Simulation summary

Compound	Symmetry	Theory	Result
Er3AlC	Pm-3m	DFT (r2SCAN)	plasma energy ħω_p 0.88 eV; RMS Fermi velocity 2.71 ×10⁵ m/s; bulk resistivity × electron mean free path 185 ×10⁻¹⁶ Ω m²
ScZrAu	Pnma	DFT (r2SCAN)	plasma energy ħω_p 1.06 eV; RMS Fermi velocity 1.80 ×10⁵ m/s; bulk resistivity × electron mean free path 92.5 ×10⁻¹⁶ Ω m²; minimum plasma frequency 0.89 eV; largest principal plasma frequency 1.15 eV; product of resistivity and electron mean free path along the most favourable axis 81.7 ×10⁻¹⁶ Ω m²
Ca4NiZn	C2/c	DFT (r2SCAN)	plasma energy ħω_p 2.58 eV; RMS Fermi velocity 3.61 ×10⁵ m/s; bulk resistivity × electron mean free path 28.7 ×10⁻¹⁶ Ω m²; minimum plasma frequency 2.34 eV; largest principal plasma frequency 2.89 eV; product of resistivity and electron mean free path along the most favourable axis 23.7 ×10⁻¹⁶ Ω m²
In2Se	C2/m	r2SCAN+rVV10	plasma energy ħω_p 3.48 eV; RMS Fermi velocity 6.52 ×10⁵ m/s; bulk resistivity × electron mean free path 29.0 ×10⁻¹⁶ Ω m²; minimum plasma frequency 3.30 eV; largest principal plasma frequency 3.74 eV; product of resistivity and electron mean free path along the most favourable axis 24.9 ×10⁻¹⁶ Ω m²
Y2SnS	R3m	DFT (r2SCAN)	plasma energy ħω_p 4.06 eV; RMS Fermi velocity 5.36 ×10⁵ m/s; bulk resistivity × electron mean free path 16.7 ×10⁻¹⁶ Ω m²; minimum plasma frequency 3.09 eV; largest principal plasma frequency 4.46 eV; product of resistivity and electron mean free path along the most favourable axis 14.3 ×10⁻¹⁶ Ω m²
ScVPt6	P4/mmm	DFT (r2SCAN)	plasma energy ħω_p 3.65 eV; RMS Fermi velocity 3.73 ×10⁵ m/s; bulk resistivity × electron mean free path 15.3 ×10⁻¹⁶ Ω m²; minimum plasma frequency 2.56 eV; largest principal plasma frequency 4.09 eV; product of resistivity and electron mean free path along the most favourable axis 12.5 ×10⁻¹⁶ Ω m²
Hf3Ir2AuAl3	P-62m	DFT (r2SCAN)	plasma energy ħω_p 3.43 eV; RMS Fermi velocity 6.88 ×10⁵ m/s; bulk resistivity × electron mean free path 29.1 ×10⁻¹⁶ Ω m²; minimum plasma frequency 0.69 eV; largest principal plasma frequency 5.86 eV; product of resistivity and electron mean free path along the most favourable axis 9.98 ×10⁻¹⁶ Ω m²
CaFeCuC	P4/nmm	DFT (r2SCAN)	plasma energy ħω_p 2.65 eV; RMS Fermi velocity 2.84 ×10⁵ m/s; bulk resistivity × electron mean free path 21.7 ×10⁻¹⁶ Ω m²; minimum plasma frequency 1.37 eV; largest principal plasma frequency 3.09 eV; product of resistivity and electron mean free path along the most favourable axis 16.1 ×10⁻¹⁶ Ω m²
FeCo3Zn2	Cmmm	DFT (r2SCAN)	plasma energy ħω_p 2.79 eV; RMS Fermi velocity 2.30 ×10⁵ m/s; bulk resistivity × electron mean free path 17.5 ×10⁻¹⁶ Ω m²; minimum plasma frequency 1.87 eV; largest principal plasma frequency 3.55 eV; product of resistivity and electron mean free path along the most favourable axis 11.8 ×10⁻¹⁶ Ω m²
CaIrZnGe	R3m	DFT (r2SCAN)	plasma energy ħω_p 4.77 eV; RMS Fermi velocity 7.05 ×10⁵ m/s; bulk resistivity × electron mean free path 16.8 ×10⁻¹⁶ Ω m²; minimum plasma frequency 1.49 eV; largest principal plasma frequency 5.74 eV; product of resistivity and electron mean free path along the most favourable axis 11.8 ×10⁻¹⁶ Ω m²
ordered SrIn2Ga1.5Al0.5	P-4m2	DFT (r2SCAN)	plasma energy ħω_p 3.74 eV; RMS Fermi velocity 8.36 ×10⁵ m/s; bulk resistivity × electron mean free path 31.6 ×10⁻¹⁶ Ω m²; minimum plasma frequency 2.39 eV; largest principal plasma frequency 4.25 eV; product of resistivity and electron mean free path along the most favourable axis 25.0 ×10⁻¹⁶ Ω m²
ScMnGa	Imma	DFT (r2SCAN)	plasma energy ħω_p 3.74 eV; RMS Fermi velocity 3.73 ×10⁵ m/s; bulk resistivity × electron mean free path 14.4 ×10⁻¹⁶ Ω m²; minimum plasma frequency 3.51 eV; largest principal plasma frequency 4.02 eV; product of resistivity and electron mean free path along the most favourable axis 13.6 ×10⁻¹⁶ Ω m²
ZrNb2Mn9	R-3m	DFT (r2SCAN)	plasma energy ħω_p 1.18 eV; RMS Fermi velocity 1.16 ×10⁵ m/s; bulk resistivity × electron mean free path 45.0 ×10⁻¹⁶ Ω m²; minimum plasma frequency 1.06 eV; largest principal plasma frequency 1.23 eV; product of resistivity and electron mean free path along the most favourable axis 41.8 ×10⁻¹⁶ Ω m²
CoPtZnAl	F-43m	DFT (r2SCAN)	plasma energy ħω_p 4.16 eV; RMS Fermi velocity 6.56 ×10⁵ m/s; bulk resistivity × electron mean free path 19.4 ×10⁻¹⁶ Ω m²
Rh2HfIn	I4/mmm	DFT (r2SCAN)	plasma energy ħω_p 4.72 eV; RMS Fermi velocity 7.16 ×10⁵ m/s; bulk resistivity × electron mean free path 16.0 ×10⁻¹⁶ Ω m²; minimum plasma frequency 2.18 eV; largest principal plasma frequency 7.58 eV; product of resistivity and electron mean free path along the most favourable axis 6.37 ×10⁻¹⁶ Ω m²
Ta2WB2	P4/mbm	DFT (r2SCAN)	plasma energy ħω_p 3.20 eV; RMS Fermi velocity 5.07 ×10⁵ m/s; bulk resistivity × electron mean free path 25.7 ×10⁻¹⁶ Ω m²; minimum plasma frequency 2.94 eV; largest principal plasma frequency 3.67 eV; product of resistivity and electron mean free path along the most favourable axis 18.7 ×10⁻¹⁶ Ω m²
Ba2PdGe6	P-3m1	DFT (r2SCAN)	plasma energy ħω_p 3.32 eV; RMS Fermi velocity 6.30 ×10⁵ m/s; bulk resistivity × electron mean free path 30.0 ×10⁻¹⁶ Ω m²; minimum plasma frequency 3.12 eV; largest principal plasma frequency 3.42 eV; product of resistivity and electron mean free path along the most favourable axis 28.1 ×10⁻¹⁶ Ω m²
Zr2Te3	R-3	r2SCAN+rVV10	plasma energy ħω_p 2.50 eV; RMS Fermi velocity 3.97 ×10⁵ m/s; bulk resistivity × electron mean free path 32.3 ×10⁻¹⁶ Ω m²; minimum plasma frequency 0.82 eV; largest principal plasma frequency 3.01 eV; product of resistivity and electron mean free path along the most favourable axis 22.5 ×10⁻¹⁶ Ω m²
CaCu6Ge2	P4/mmm	DFT (r2SCAN)	plasma energy ħω_p 5.66 eV; RMS Fermi velocity 8.16 ×10⁵ m/s; bulk resistivity × electron mean free path 12.9 ×10⁻¹⁶ Ω m²; minimum plasma frequency 5.00 eV; largest principal plasma frequency 5.96 eV; product of resistivity and electron mean free path along the most favourable axis 11.4 ×10⁻¹⁶ Ω m²
Ti3SiC	Pnma	DFT (r2SCAN)	plasma energy ħω_p 3.41 eV; RMS Fermi velocity 3.32 ×10⁵ m/s; bulk resistivity × electron mean free path 14.7 ×10⁻¹⁶ Ω m²; minimum plasma frequency 1.82 eV; largest principal plasma frequency 5.16 eV; product of resistivity and electron mean free path along the most favourable axis 6.73 ×10⁻¹⁶ Ω m²
ScCr6GaGe5	Pm	DFT (r2SCAN)	plasma energy ħω_p 1.69 eV; RMS Fermi velocity 2.50 ×10⁵ m/s; bulk resistivity × electron mean free path 45.4 ×10⁻¹⁶ Ω m²; minimum plasma frequency 0.94 eV; largest principal plasma frequency 2.15 eV; product of resistivity and electron mean free path along the most favourable axis 30.6 ×10⁻¹⁶ Ω m²
ScZrNi	Pnma	DFT (r2SCAN)	plasma energy ħω_p 2.54 eV; RMS Fermi velocity 2.55 ×10⁵ m/s; bulk resistivity × electron mean free path 22.5 ×10⁻¹⁶ Ω m²; minimum plasma frequency 2.24 eV; largest principal plasma frequency 2.93 eV; product of resistivity and electron mean free path along the most favourable axis 16.3 ×10⁻¹⁶ Ω m²
Mg5RuZn6	Cmmm	DFT (r2SCAN)	plasma energy ħω_p 4.61 eV; RMS Fermi velocity 6.39 ×10⁵ m/s; bulk resistivity × electron mean free path 15.8 ×10⁻¹⁶ Ω m²; minimum plasma frequency 3.46 eV; largest principal plasma frequency 5.41 eV; product of resistivity and electron mean free path along the most favourable axis 11.3 ×10⁻¹⁶ Ω m²
Sr3ZnGe3	C2/m	DFT (r2SCAN)	plasma energy ħω_p 1.19 eV; RMS Fermi velocity 3.15 ×10⁵ m/s; bulk resistivity × electron mean free path 119 ×10⁻¹⁶ Ω m²; minimum plasma frequency 0.91 eV; largest principal plasma frequency 1.38 eV; product of resistivity and electron mean free path along the most favourable axis 91.5 ×10⁻¹⁶ Ω m²